Calculated properties

hexagonal beryllium oxide (space group No. 186), wurtzite, (0001)[1-100] shear, all other stress components relaxed by PBEsol (remark: not checked against measurements) => engineering shear strain at peak shear stress 29.8 %
cubic rhodium aluminide (space group No. 221), bound I–vacancy pair, with the vacancy on the Al site,, I adjacent to 8 Rh and 6 Al by PBEsol on rescaled r²SCAN geometries (remark: not checked against measurements; the small cell strains the interstitial, raising its energy) => interstitial I–vacancy binding energy without zero-point correction (positive = attractive) 7.64 eV, Eb(I–vacancy) for interstitial I (positive = bound, incl. r²SCAN ZPE) 7.66 eV